Crystal & Space group & System & Theory & Remark & Result \\
\hline
amorphous mixed oxide of indium, gallium and zinc in the atomic proportions 3:1:1 & - & Ga atom (neighbours O at 1.82, 1.83, 1.86 and 1.94 Å; nearest metal In at 2.91 Å; 2.67 Å from the defect) at interstitial H (charge +1; as a hydroxyl; nearest metals Zn at 2.4 Å, In at 2.6 Å, Ga at 2.7 Å, In at 3.1 Å and In at 3.1 Å) & HSE06 ΔSCF on r2SCAN geometries & not checked against measurements; a learned potential made the glass; without the cell's charged background, about 0.2 eV higher per unit of positive charge & Ga 2p BE shift vs. mean Ga BE of the defect-free film 0.29 eV \\
LaNiZn & No. 189 & r2SCAN-relaxed structure & HSE06 & - & ρλ along the a axis at constant λ 20.9 ×10⁻¹⁶ Ω m²; c-axis ρ₀λ figure of merit in the constant-mean-free-path approximation 10.5 ×10⁻¹⁶ Ω m²; ρ×λ figure of merit (constant mean free path, from the isotropic average of the conductivity tensor) 15.7 ×10⁻¹⁶ Ω m² \\
m-HfO₂ (1̄11) slab in vacuum (P21/c, 10 cation layers) & - & before adsorption & one-shot HSE06 on r2SCAN+rVV10 orbitals and geometries & this method missed its lab check; the k-mesh can miss a band edge & ionisation energy I from bulk Ev (mean of top and bottom faces) 8.03 eV \\
amorphous In-Ga oxide (In:Ga = 1:5) & - & O atom (bonded to 3 Ga; 2.84 Å from the defect) at an O vacancy holding one H (charge +1; as H on metal; the missing O was bonded to 1 In and 2 Ga; nearest metals Ga at 1.8 Å, In at 2.2 Å, Ga at 2.3 Å, Ga at 3.4 Å and Ga at 3.7 Å) & HSE06 on r2SCAN geometries & such values missed their lab check; a learned potential made the glass & electric quadrupole coupling constant C_Q of the O-17 nucleus 6.02 MHz \\
2H-tungsten disulphide & - & Hᵢ, 2H polytype, at the measured lattice, charge -1, atom: S with 3 W at 2.37 to 2.40 Å, 4.4 Å from the defect & r²SCAN & - & net Bader charge on S in the ground state -0.71 e; S Bader charge variation ΔQ with respect to the perfect lattice -0.03 e \\
single Mo adatom on the Ru(0001) surface alloy with 25 at.% Cr in the outermost layer & - & - & r2SCAN+rVV10 & this method missed its lab check on metal adatoms; the added element's arrangement is assumed & Eb of the adatom relative to the free atom (negative = bound) -5.155 eV \\
aqueous cleavage of the Si-Si bond of SiH2(OH)-SiH2PH2 (a cluster model of phosphorus-doped silicon) by water & - & direct mechanism in pure water, no adduct, 3 extra explicit H2O & DLPNO-CCSD(T)/CBS//B3LYP-D4 plus ωB97M-V/SMD solvation & this method missed its lab check; the change with temperature is unreliable & per-bond log10 TST rate (rate in s⁻¹) in water alone at T = 80 °C -5.4; per-bond log10 TST rate (rate in s⁻¹) in water alone at T = 160 °C -3.5 \\
interfacial Si at coincident Mo(110)/Ti(0001) & - & interfacial solute density of one atom per 1.05 nm², 15:14 surface cells in coincidence at 0.4°, titanium layer strained by 1.4% and -0.6% & r²SCAN & this method missed its lab check; an idealized interface, with no sites tried inside the Ti; the partner has distorted; the host has moments that may be an artifact & solute-induced change in the work of separation per solute atom in the Rice-Wang model, solute on the Ti side after fracture (negative = embrittling) 1.51 eV; areal change in interface separation energy caused by the solute, solute left on the Ti surface 0.23 J/m2 \\